monoclinic HfO2 (P21/c), substitutional Mo impurity at the Hf site (Mo(Hf)), charge -2, spin 1, about C1 symmetry, nucleus: Hf with 7 O at 2.03 to 2.25 Å, 3.16 Å from the atom with the most spin / DD-PBE0 on HSE06 geometries (remark: hardly checked against measurements for such a metal; this charge is never the stable one; the isotropic part lacks core polarization) / isotropic component of the ¹⁷⁷Hf hyperfine tensor 11.7 MHz / ¹⁷⁷Hf dipolar HFC A_dip (A∥ = A_iso + 2A_dip) 0.25 MHz
low-density a-InGaZnO4 model with ρ = 4.75 g·cm⁻³, O atom (bonded to 1 In and 2 Ga; 2.65 Å from the defect) at an O vacancy (charge 0; the missing O was bonded to 3 In; nearest metals In at 1.9 Å, In at 2.1 Å, In at 2.4 Å, Ga at 3.3 Å and Ga at 3.6 Å) / HSE06 on r²SCAN geometries (remark: such values missed their lab check; a learned potential made the glass) / ¹⁷O quadrupolar coupling constant C_Q 5.49 MHz